First-principles data

Formula & Space group & System & Method & Remark & Result \\
\hline
rutile stannic oxide & P4_2/mnm & Fe in an interstitial position, q = +2, S = 4/2, n_def = 1×10²⁰ cm⁻³, without phonon–carrier scattering, orientational average & r2SCAN + T-matrix and Boltzmann transport & this method missed its lab check on dopants that give free carriers; the defect's scattering is probably a little low; leaves out scattering by the defect's spin or reorientation & κL (300 K, boundary MFP 20 nm) 9.19 W/(m K); κL (300 K, boundary MFP 100 nm) 15.5 W/(m K); κL (300 K, boundary MFP 1000 nm) 23.5 W/(m K) \\
GaP (gallium(III) phosphide) & - & B in an interstitial position, q = +1, defect density 1×10²⁰ cm⁻³, without phonon-carrier scattering & HSE06 (partly with r2SCAN force constants) + T-matrix and Boltzmann transport & the same calculation in r2SCAN missed its lab check on dopants that give free carriers; the defect's scattering is probably a little low; from a small supercell, whose images affect the defect strongly & κ_lat at 300 K with defect-induced IFC changes alone (defect mass set to zero) 30.3 W/(m K) \\